DFT results

Q: What does r2SCAN+rVV10 give for a top Al atom (originally bonded to 2 O and 2 F) carrying 3 NMe2 (the surface has 3 F fewer) on amorphous-phase Al2O3, θ(F) = 7.2 nm⁻² (simulation cell with a 1.11 nm² cross-section parallel to the surface) (remark: a state may be metastable; one patch of a glass that a learned potential made; the surface is metastable, as it has a lower form)?
A: The net Bader charge on the Al atom is 2.51 e, the summed ligand Bader charge is -2.44 e, the outward displacement of the Al atom is 1.51 angstrom, the shortest bond distance from the Al atom to the surface is 1.81 angstrom and the number of remaining Al–surface bonds is 1.